First-principles data

r2SCAN with half a core hole predicts that an O atom (of a hydroxyl; neighbours Ga at 1.94 Å (which has 5 O), Ga at 1.97 Å (5 O); H at 0.968 Å; 0.97 Å from the defect) at interstitial H (charge +1; as a hydroxyl; nearest metals Ga at 2.4 Å, Ga at 2.5 Å, Ga at 3.0 Å, Ga at 3.3 Å and Ga at 3.4 Å) in non-crystalline Ga2O3 (1 eV broadening, energy scale calibrated to ZnO's measured peak) (remark: such values missed their lab check; a learned potential made the glass) has an oxygen K-edge XAS onset (0.25 Mb cross-section threshold) of 534.70 eV, a centroid energy of the O K-edge absorption spectrum between 528 and 548 eV of 540.43 eV, an oxygen K-edge absorption peak energy (1st of 2 peaks) of 536.7 eV and a hν at the 2nd of 2 O K-edge absorption maxima of 538.2 eV.
PBEsol + dilute-defect thermodynamics predicts that Ti on Al's site in Al3Ti (space group I4/mmm) (the 4d Al site, D022 structure) (remark: not checked against measurements) has an effective E_f of the defect in stoichiometric material at low T of 1.71 eV.
HSE06-D3(BJ)//r2SCAN+rVV10 predicts that the etch step (*Si)2Si(OH)2 + HF(g) → (*Si)SiF(OH)2 + *SiH (HF breaking the Si-Si back bond; once the site has reacted with 1 H2O) on H-terminated Si(100)-(2×1), one H per dimer atom (1.18 nm² cell) (remark: not checked against measurements) has an adsorption energy before reaction (negative if bound) of -0.39 eV and an energy of the product relative to the separated reactants of -1.08 eV.
r2SCAN on HSE06 geometries predicts that an O_i-O_i pair in 4H-carborundum (4H polytype, charge +1, spin 1/2, about Cs symmetry, nucleus: Si with 4 C at 1.81 to 1.89 Å, 1.81 Å from the atom with the most spin, mean of 2 alike) (remark: this charge is never the stable one) has a local spin population from Voronoi analysis of 0.003 electrons.
ωB97X-D3(BJ) gives gaseous Ru(allyl)I(CO)2⁻ (doublet, anion of: (allyl)dicarbonyliodoruthenium) a shortest center-to-ligand Ru-C distance of 1.871 Å, a longest Ru–C distance from the central atom to a ligand of 2.243 Å, a Ru-I internuclear distance of 2.795 Å, an angle between two Ru–C bonds of 96 °, a C–Ru–I angle of 93 ° and a C-Ru-allyl angle of 131 degrees.
transition-state theory on optB88-vdW//r2SCAN+rVV10 predicts that the reaction O-H* + Ru(EtCp)2 → O-Ru(EtCp)* + EtCpH (Ru(EtCp)2 = bis(ethylcyclopentadienyl)ruthenium) at a full inhibitor layer of (dimethylamino)trimethylsilane (bound by SiMe3(NMe2) + H* → SiC3H9* + C2H7N; 2.5 per nm²) on a-HfO2 with a surface OH coverage of 6.7 per nm² (1.19 nm² cell, gas at 10 Pa) (remark: not checked against measurements; an unconfirmed saddle; one patch of a glass that a learned potential made; with estimated vibrations) has a log10 of the site-normalised net rate (s⁻¹) at 150 °C, parallel reactions not considered of -25.4, a log10 of the site-normalised net rate (s⁻¹) at 250 °C, parallel reactions not considered of -20.9 and a log10 of the site-normalised net rate (s⁻¹) at 350 °C, parallel reactions not considered of -17.8.
transition-state theory on optB88-vdW//r2SCAN+rVV10 gives Mo(C6H6)2 adsorbed on amorphous Si3N4 with 4.3 NH2 and 4.3 NH per nm² (1.16 nm² cell, gas at 10 Pa) (remark: not checked against measurements; a structure isn't fully relaxed; one patch of a glass that a learned potential made; the slab has a lower form) a log10 θeq of the intact molecule at 250 °C, neglecting reactions of -4.8.
ωB97M-V//ωB97X-D3(BJ) predicts that gaseous HfCp2F (name: bis(cyclopentadienyl)fluorohafnium) has a Hf 5d character of the excess-electron orbital in the relaxed anion of 56 %, a C 2p character of the excess-electron orbital in the relaxed anion of 26 %, a Hf 6s character of the excess-electron orbital in the relaxed anion of 14 % and an RMS radius of the excess-electron orbital in the relaxed anion of 2.1 Å.
r2SCAN+rVV10 predicts that pseudomorphic Os/W(110) (3 monolayers) has a work function Φ of 5.18 eV, a minimum first-layer–substrate W distance of 2.67 Å, a Bader atomic charge averaged over the first layer of -0.33 e, a magnitude of the Hirshfeld spin population N↑ − N↓ per atom in the top layer of 0.00 μ_B and an εd − EF (top layer) of -1.71 eV.
r2SCAN+rVV10 gives HBr/TiO2(110) (rutile, 5.2 molecules nm⁻² adsorbed on the clean surface) (1.15 nm² cell) (remark: from a provisional projection; sensitive to the slab's thickness) an ICOHP_avg,before of retained O–Ti back bonds for surface O that ends up bonded to 1 added H of -6.06 eV and a back-bond strength as mean ICOHP after modification, intact O–Ti bonds of surface O bonded to 1 added H of -3.71 eV.
r2SCAN gives low-density amorphous InGaZnO4 (5.53 g/cm³) with one O atom replaced by N (charge +1, as N bonded to an O, with O bonded to Ga at 1.99 Å, Zn at 2.09 Å, Zn at 2.12 Å, and N bonded to Zn at 2.13 Å, In at 2.22 Å, In at 2.27 Å, Zn at 2.44 Å) (remark: a learned potential made the glass) an oxygen–nitrogen bond length of 1.583 Å, a highest harmonic vibrational frequency of the defect atoms (host fixed) of 649 1/cm, a q_Bader of that O of -0.93 e and a q_Bader of that N of -0.87 e.
PBEsol on r2SCAN geometries predicts that an extra Na atom in amorphous Ru37Ta37N26 (relaxed from the largest voids, mean over sites) (remark: the same calculation in r2SCAN missed its lab check; a learned potential made the glass; single hops understate the barrier to diffusion) has a minimum single-hop barrier of 2.33 eV and an E_sol at the saddle point of the easiest hop, referenced to bulk Na of 3.78 eV.
scalar-relativistic PBE0 gives an isolated neutral N–P atom pair (lowest electronic state found, head-on collision, by centre-of-mass energy) (remark: not checked against measurements) a minimum interatomic separation R_min in a collision at 1 eV of 1.158 Å, a minimum interatomic separation R_min in a collision at 3 eV of 1.127 Å, a minimum interatomic separation R_min in a collision at 10 eV of 1.050 Å, a minimum interatomic separation R_min in a collision at 30 eV of 0.926 Å, a minimum interatomic separation R_min in a collision at 100 eV of 0.721 Å and a minimum interatomic separation R_min in a collision at 300 eV of 0.4929 Å.
r2SCAN predicts that interstitial F at the coincidence interface of Al-terminated θ-CuAl2(001) with O-terminated α-quartz SiO2(0001) (most stable site, one solute atom per 1.08 nm², matched at 3:5 surface cells, rotated by 15°, SiO2 strained by 3.5% and -0.4%) (remark: an idealized interface, with no sites tried inside the SiO2; the partner has distorted) has a nearest Al neighbor distance of the F solute of 1.81 Å and a V_Voronoi of the F solute of 16.8 Å3.
ωB97M-V//ωB97X-D3(BJ) predicts that the gas-phase dissociative electron attachment e⁻ + LaCl3(NHMe2) → LaCl3⁻ + HNMe2 (remark: not checked against measurements) has a thermochemical threshold Eth(0 K) of 0.08 eV.
r2SCAN ΔSCF on r2SCAN+rVV10 geometries gives a C atom (bonded to 3 H and N; one of 8 alike) of gaseous tetrakis(dimethylamido)molybdenum (Mo(NMe2)4) (isolated molecule) (remark: its lab check passed, but lacked some of these elements) an EB(C 1s) (E_vac = 0, calibrated to one experimental line) of 290.57 eV, a C 1s chemical shift referenced to the carbon atom bonded to 4 H in the free CH4 molecule of -0.27 eV, a C 1s BE shift, initial-state part (reference: C bonded to 4 H in gas-phase CH4) of 0.86 eV and a final-state contribution to the C 1s core-level shift relative to C bonded to 4 H in gas-phase CH4 of -1.13 eV.
HSE06 gives a V_O-H_i pair in monoclinic hafnium zirconate (HfZrO4) (space group Pc, #7) (polar orthorhombic phase, Hf and Zr in alternate (001) planes, charge -2, spin 1/2, on the O site with 1 Hf and 2 Zr at a mean 2.11 Å, about C1 symmetry, nucleus: Hf with 7 O at 2.05 to 2.24 Å, 3.55 Å from the atom with the most spin) (remark: hardly checked against measurements for such a metal; the isotropic part lacks core polarization) a smallest-magnitude principal value of the ¹⁷⁷Hf hyperfine tensor of 9.83 MHz, a ¹⁷⁷Hf principal hyperfine coupling constant (middle by magnitude) of 10.2 MHz and a ¹⁷⁷Hf principal hyperfine coupling constant (largest in magnitude) of 10.6 MHz.
HSE06 predicts that gallium-doped wurtzite AlN (50% of cation sites) (stress-free, one quasi-random Al24Ga24N48 cell, single domain) (remark: the same calculation in r2SCAN+rVV10 missed its lab check) has a piezoelectric coefficient d33 of 3.5 pm/V, a piezoelectric coefficient d31 of -1.6 pm/V, a piezoelectric coefficient d15 of -3.0 pm/V and an effective piezoelectric coefficient d33,f of a clamped film along c of 2.71 pm/V.
HSE06 on r2SCAN+rVV10 geometries predicts that a proton bound to O at the 180° domain wall on (100) in tetragonal PbTiO3 (with a and b clamped to SrTiO3, charge +1, defect at (0.5, 0, 0.5) of the non-polar parent's cell, one defect per 65 Å² of wall, wall moving held flat) (remark: not checked against measurements; uncorrected for its images' field, which can attract the wall; may not be converged with the cell's length) has an activation energy for the domain wall to step through the defect (easier direction) of 0.485 eV, an energy barrier for the domain wall to step through the defect in the harder direction of 0.485 eV, an Ea for domain-wall motion past the defect (overall, easy direction) of 0.667 eV and an overall energy barrier for the domain wall to pass the defect, harder direction of 0.668 eV.
rev-vdW-DF2 predicts that SiH3Cl* dissociation to SiH2Cl* + H* at the (111) surface of copper (remark: this method missed its lab check) has an activation energy from the adsorbed reactant of 0.03 eV and an ETS − E(gas-phase reactant) of -0.36 eV.
r2SCAN+rVV10 predicts that the reaction O-H* + RuCp2 → O-Ru(C5H5)* + CpH (first ligand exchange) on α-cristobalite SiO2(101) with 4.9 single Si-OH groups per nm² (1.63 nm² cell) has a ZPE correction to the activation barrier, relative to the adsorbed state of -0.06 eV, a difference in zero-point energy between the transition state and the separated reactants of -0.05 eV, a zero-point energy correction to the adsorption energy before reaction of 0.01 eV and a ZPE correction to the reaction energy, separated reactants → separated products of -0.07 eV.
r2SCAN+rVV10 gives TiC (100), bare (1.21 nm² cell) a work function Φ of 4.50 eV.
r2SCAN+rVV10 gives Cr(CO)6 adsorbed on the bare (110) facet of Mo (coverage 0.89 per nm², intact) a shortest C-Mo bond length between adsorbate and surface of 2.13 Å, a shortest O-Mo bond length between adsorbate and surface of 2.12 Å, a largest change in C–O bond distance upon adsorption of 0.204 Å and a largest change in Cr–C bond distance upon adsorption of 0.136 Å.
r2SCAN-D4//ωB97X-D3(BJ) predicts that SiCl3⁺ formation from gas-phase SiCl3I (e⁻ + SiCl3I → SiCl3⁺ + I + 2e⁻) (remark: not checked against measurements) has a thermochemical threshold Eth(0 K) of 10.94 eV.
scalar-relativistic r2SCAN gives an isolated neutral Ge–Au atom pair (lowest electronic state found, head-on collision, by centre-of-mass energy) (remark: not checked against measurements) a minimum interatomic separation R_min in a collision at 1000 eV of 0.678 Å and a minimum interatomic separation R_min in a collision at 3000 eV of 0.501 Å.
r2SCAN+rVV10 gives a surface Al atom (bonded to 6 O; 0.7 Å below the adsorbate-free surface's top heavy atom) beside reacted SiMeCl3 (split into CH3Cl2Si (on Al and O) and Cl (on Al)) on bare α-Al2O3(0001) (coverage 0.73 per nm²) (remark: other products may be lower) an Al-O bond length (min) of 1.73 Å and a length of the longest aluminum–oxygen bond of 2.10 Å.
PBE0-D3(BJ)//ωB97X-D3(BJ) predicts that gas-phase negative ion formation via e⁻ + GeH2Cl → GeHCl + H⁻ (remark: not checked against measurements) has a thermochemical threshold Eth(0 K) of 1.33 eV.
ωB97M-V//ωB97X-D3(BJ) predicts that the dissociation of gas-phase GaCl2(OH2) on electron capture into neutral Cl and a loose fragment complex of overall formula GaCl(OH2)⁻ (remark: not checked against measurements) has a thermochemical threshold Eth(0 K) of 1.99 eV.
DLPNO-CCSD(T)/CBS//B3LYP-D4 plus ωB97M-V/SMD solvation predicts that acid hydrolysis of the Si–N bond in the silicon nitride cluster model Si(NH2)2(OH)-NH2 by H3O⁺ in aqueous solution (3 further explicit waters, etchant at 1 mol/L, an alternative to the lowest path found, associative path) (remark: this method missed its lab check; a structure keeps a stray imaginary mode; ωB97M-V's Si-N barriers are far below those from measured etch rates) has a Gibbs energy of activation at 25 °C taken as the largest increase from the reactants or any preceding minimum of 37.4 kJ/mol.
r2SCAN with a full core hole predicts that an O atom (neighbours Ga at 1.82 Å (which has 4 O), In at 2.08 Å (5 O), In at 2.13 Å (5 O)) in amorphous In-Ga oxide (In:Ga = 3:1) (defect-free, quenched sample 3, 1 eV broadening, energy scale calibrated to ZnO's measured peak) (remark: such values missed their lab check; a learned potential made the glass) has an oxygen K-edge XAS onset (0.25 Mb cross-section threshold) of 531.59 eV, a centroid energy of the O K-edge absorption spectrum between 528 and 548 eV of 538.62 eV, an oxygen K-edge absorption peak energy (1st of 2 peaks) of 534.4 eV and a hν at the 2nd of 2 O K-edge absorption maxima of 539.0 eV.
HSE06 on r2SCAN geometries predicts that an In atom (neighbours O at 2.05, 2.13, 2.20 and 2.20 Å; nearest metal Zn at 3.18 Å; 3.45 Å from the defect) with the most spin in its sphere at an O vacancy holding one H (charge 0; as H on metal; the missing O was bonded to 2 In and 1 Zn; nearest metals Zn at 1.8 Å, In at 2.1 Å, In at 2.3 Å, In at 3.4 Å and Zn at 3.4 Å) in amorphous In-Ga-Zn oxide (In:Ga:Zn = 2:1:3) (remark: a learned potential made the glass; it may ionize in a larger cell; this form is never the stable one in HSE06) has a s-orbital spin population in the atom's PAW sphere of 0.063 electrons, an on-site p spin magnetisation within the PAW radius of 0.053 electrons and an atomic d spin population ρd within the PAW radius of 0.013 electrons.
LDA on r2SCAN geometries predicts that glide on (111) with slip vector 1/2[1-10] in cubic gallium monophosphide (GaP) (space group F-43m, #216) (in the shuffle set, with 2×10²⁰ free electrons per cm³) (remark: not checked against measurements) has an unstable stacking fault energy γ_usf with in-plane relaxation also allowed of 1241 mJ/m².